First-principles data

ZrRhIrZn in #216 / r²SCAN / wavelength of the dip in R(λ): 440 nm / R at the reflectance dip: 36 %
Sc3PtZn3Si2 in #189 / r²SCAN / wavelength of the dip in R(λ): 510 nm / R at the reflectance dip: 45 %
Ca5Ag4Al in P4/mmm / r²SCAN / wavelength of the dip in R(λ): 440 nm / R at the reflectance dip: 45 %
MgCoGa3 in #62 / r²SCAN / wavelength of the dip in R(λ): 620 nm / R at the reflectance dip: 54 %
Hf3Si in #221 / r²SCAN / wavelength of the dip in R(λ): 650 nm / R at the reflectance dip: 60 %
CoGe in P6/mmm / r²SCAN / wavelength of the dip in R(λ): 480 nm / R at the reflectance dip: 37 %
Nb8Sn2Ge in #12 / r²SCAN / wavelength of the dip in R(λ): 420 nm / R at the reflectance dip: 51 %
LaMgCu2Al in I-4m2 / r²SCAN / wavelength of the dip in R(λ): 420 nm / R at the reflectance dip: 45 %
Y4BiSb2As in #10 / r²SCAN+rVV10 / wavelength of the dip in R(λ): 480 nm / R at the reflectance dip: 36 %
AgAuNb2Se4 in #164 / r²SCAN / wavelength of the dip in R(λ): 510 nm / R at the reflectance dip: 30 %
Ba3Zn2Ga3 in #63 / r²SCAN / wavelength of the dip in R(λ): 550 nm / R at the reflectance dip: 46 %
CaMnCuC in #129 / r²SCAN / wavelength of the dip in R(λ): 700 nm / R at the reflectance dip: 48 %
CaZrPt in #129 / r²SCAN / wavelength of the dip in R(λ): 460 nm / R at the reflectance dip: 25 %
CaYIrGa in #38 / r²SCAN / wavelength of the dip in R(λ): 440 nm / R at the reflectance dip: 47 %
Y3Rh3Ga in #63 / r²SCAN / wavelength of the dip in R(λ): 550 nm / R at the reflectance dip: 47 %
Ru2ZrGa in #123 / r²SCAN / wavelength of the dip in R(λ): 700 nm / R at the reflectance dip: 38 %